DFT results

Ti$_{2}$AlN [P6$_{3}$/mmc, no. 194], H bound to the Al vacancy by r2SCAN (remark: not checked against measurements) → base-10 logarithm of the number of vacancies per host atom needed to bind half of the hydrogen atoms at 100 °C -16.7, base-10 logarithm of the number of vacancies per host atom needed to bind half of the hydrogen atoms at 400 °C -9.3, base-10 logarithm of the number of vacancies per host atom needed to bind half of the hydrogen atoms at 800 °C -5.9
the gas-phase ion-pair formation e⁻ + Si(OMe)3(OEt) → Si(OMe)3⁺ + OEt⁻ + e⁻ by ωB97M-V//ωB97X-D3(BJ) (remark: not checked against measurements) → 0 K thermochemical threshold energy 9.75 eV
YAl$_{3}$N$_{4}$ [Cm, no. 8], boron replacing aluminum ($\mathrm{B_{Al}}$), ordered alloy, lattice site 2a, coordination shell N ×4 at avg. 1.92 Å, best-case growth for forming this defect, Δμ(B) = -0.43 eV, Δμ(Al) = -0.94 eV w.r.t. the pure elements by r2SCAN with HSE06 band edges (remark: the host itself is unstable; the chemical potentials are unsure; not checked against measurements) → formation energy E$_{f}$ of the defect with charge +3 for a Fermi level at the top of the valence band -0.82 eV, formation energy E$_{f}$ of the defect with charge 0 for a Fermi level at the top of the valence band 1.44 eV, formation energy E$_{f}$ of the defect with charge -1 for a Fermi level at the top of the valence band 5.26 eV, formation energy E$_{f}$ of the defect with charge -2 for a Fermi level at the top of the valence band 9.41 eV, ΔH$_{f}$ (E$_{F}$ = E$_{VBM}$ + E$_{g}$/2) 1.44 eV
α-cristobalite SiO$_{2}$(101) surface with a single-silanol density of 4.9 nm⁻², reaction O-SiMe3* + Si2Cl6 → O-Si(SiCl3)Cl2* + SiMe3Cl (inhibitor's displacement; following O-H* + SiMe3(NMe2) → O-SiMe3* + HNMe2; the grafted Si is bonded to one O of the surface; SiCl3 = trichlorosilyl), A = 1.63 nm² per surface cell by rev-vdW-DF2//r2SCAN+rVV10 (remark: not checked against measurements) → E$_{ads}$ of the unreacted molecule (negative = bound) -0.55 eV, ΔE$_{rxn}$ from the separated reactants to the separated products -0.26 eV, energy of the adsorbed products relative to the separated reactants, before desorption -0.71 eV, desorption energy E$_{des}$ (gaseous product) 0.45 eV